{"formula": "the Σ3 (11-1)/(-1-15)[1-10] asymmetric tilt grain boundary in bcc Mo", "xc": "r2SCAN", "largest interstitial void radius, measured to the nearest nucleus [angstrom]": 2.07}
{"formula": "Σ77 (8-23)[11-2] symmetric tilt grain boundary in fcc Al", "xc": "r2SCAN", "largest interstitial void radius, measured to the nearest nucleus [angstrom]": 2.40}
{"formula": "the Σ21 (111) twist grain boundary in fcc Ir", "xc": "r2SCAN", "largest interstitial void radius, measured to the nearest nucleus [angstrom]": 1.93}
{"formula": "Σ49 (9-14)[11-2] symmetric tilt grain boundary in fcc Cu", "xc": "r2SCAN", "largest interstitial void radius, measured to the nearest nucleus [angstrom]": 2.14}